{"formula": "PdNi3Si2", "sg": "P-6m2", "xc": "DFT-PBEsol", "density of states within about 0.2 eV of the Fermi level [states/eV per atom]": 0.570}
{"formula": "Hf2BiAs", "sg": "No. 166", "xc": "AM05", "density of states within about 0.2 eV of the Fermi level [states/eV per atom]": 0.413, "mean Fermi velocity [10⁵ m/s]": 4.121, "shear modulus (Hill average) [GPa]": 47.58, "Young's modulus (Hill average) [GPa]": 124.9, "elastic constant C11 [GPa]": 164.8, "elastic constant C12 [GPa]": 72.16}
{"formula": "Sc3Hf2N4", "sg": "No. 166", "xc": "r2SCAN+SOC", "density of states within about 0.2 eV of the Fermi level [states/eV per atom]": 0.316}
{"formula": "Hf4MnCu", "sg": "P4/mmm", "case": "+1% uniaxial strain along [100], other dimensions held", "xc": "DFT-PBEsol", "remark": "doubtful", "density of states within about 0.2 eV of the Fermi level [states/eV per atom]": 1.288, "largest spin moment on one atom [μB]": 0.387, "energy relative to the unstrained cell [meV/atom]": 1.185}